{"compound": "In6Ga4AsP5Sb4", "space_group": "C2", "method": "GAM", "alloy formation enthalpy from the I-4m2 parent compounds In3Ga2As3Sb2 and In3Ga2P3Sb2 [meV/atom]": 4.491}